First-principles data

With PET-OMat-S (machine-learned potential), we obtain for Ta2Nb3W [R-3m] a lowest optical phonon frequency at Γ (imaginary shown as negative) of 93.91 cm-1. With GGA-PBEsol, we obtain for Na<sub>2</sub>MoO<sub>2</sub>S<sub>2</sub> [C2/c, #15] a lowest optical phonon frequency at Γ (imaginary shown as negative) of 18.35 cm-1. With GGA-PBEsol, we obtain for Be<sub>2</sub>HgZn<sub>3</sub>O<sub>6</sub> [P3m1, #156] a lowest optical phonon frequency at Γ (imaginary shown as negative) of 18.57 cm-1. Calculations on Ag<sub>3</sub>AuTeSe [R3, #146] with PET-MAD-S 1.6 (machine-learned potential) yield a lowest optical phonon frequency at Γ (imaginary shown as negative) of 43.30 cm-1. With SevenNet-0 (machine-learned potential), we obtain for CuAl<sub>3</sub>As<sub>2</sub>Se<sub>2</sub> [P-4m2, #115] a lowest optical phonon frequency at Γ (imaginary shown as negative) of 56.09 cm-1. Calculations on TaVWRu [P4mm, #99] with r²SCAN yield a lowest optical phonon frequency at Γ (imaginary shown as negative) of 126.5 cm-1. With GGA-PBEsol, we obtain for BaMgSF<sub>2</sub> [P4mm, #99] a lowest optical phonon frequency at Γ (imaginary shown as negative) of 124.8 cm-1, an average lattice thermal conductivity at room temperature of 3.371 W/(m K), an in-plane (⊥ c) lattice thermal conductivity at room temperature of 3.887 W/(m K), a phonon thermal conductivity along the c-axis at room temperature of 2.337 W/(m K), a Tr(κ<sub>L</sub>)/3 at room temperature with zero isotopic mass variance of 3.380 W/(m K) and a ⟨ε<sub>∞</sub>⟩ of 3.532. With SevenNet-l3i5 (machine-learned potential), we obtain for LaAgO3 [R-3c] (on the lattice of LaCuO3) a lowest optical phonon frequency at Γ (imaginary shown as negative) of -123.3 cm-1. Calculations on HfZr<sub>2</sub>MoN<sub>4</sub> [Pmmm, #47] with SevenNet-0 (machine-learned potential) yield a lowest optical phonon frequency at Γ (imaginary shown as negative) of -141.4 cm-1. With r²SCAN, we obtain for MgIrGa [I4mm, #107] (+1% biaxial strain in the (001) plane) a lowest optical phonon frequency at Γ (imaginary shown as negative) of 162.5 cm-1. Calculations on ScPdAs [F-43m] with GGA-PBEsol yield a lowest optical phonon frequency at Γ (imaginary shown as negative) of 184.6 cm-1 and a birefringence Δn (n<sub>e</sub> − n<sub>o</sub>) of 0.000. Calculations on InGa<sub>3</sub>As<sub>2</sub>Bi<sub>2</sub> [Amm2, #38] with GGA-PBEsol (remark: metallic, and in good metals electrons carry most of the heat; the lattice part leaves out scattering by electrons, so may be too high) yield a lowest optical phonon frequency at Γ (imaginary shown as negative) of 30.20 cm-1, an average lattice thermal conductivity at room temperature of 5.020 W/(m K) and a Tr(κ<sub>L</sub>)/3 at room temperature with zero isotopic mass variance of 5.038 W/(m K). With rVV10, we obtain for Re<sub>2</sub>Se<sub>3</sub>Te [P-6m2, #187] a lowest optical phonon frequency at Γ (imaginary shown as negative) of 14.39 cm-1. With MACE-MPA-0 (machine-learned potential), we obtain for Mg<sub>2</sub>PdO<sub>4</sub> [Cmmm, #65] a lowest optical phonon frequency at Γ (imaginary shown as negative) of 129.3 cm-1. Calculations on W [Pm-3n, #223] (-1.2% biaxial strain in the (110) plane) with MACE-MPA-0 (machine-learned potential) yield a lowest optical phonon frequency at Γ (imaginary shown as negative) of 77.60 cm-1. With r²SCAN, we obtain for Sc6ZnGeN8 [P-42m] a lowest optical phonon frequency at Γ (imaginary shown as negative) of 120.6 cm-1, an average lattice thermal conductivity at room temperature of 15.73 W/(m K), an in-plane (⊥ c) lattice thermal conductivity at room temperature of 16.70 W/(m K), a phonon thermal conductivity along the c-axis at room temperature of 13.78 W/(m K) and a Tr(κ<sub>L</sub>)/3 at room temperature with zero isotopic mass variance of 15.99 W/(m K).